Calculated properties

When a two-dimensional (2D) nanosheet of GaSe (2L, θ = 180°, Se-over-hollow registry) is calculated with PBEsol+D3(BJ), the ionization potential (IP) is 5.4 eV.
We ran vdW-DF-C09 on a two-dimensional (2D) nanosheet of MoSSe (bilayer, 0° twist, S at the hollow site) (remark: doubtful) and found that its ionization potential (IP) is 4.6 eV.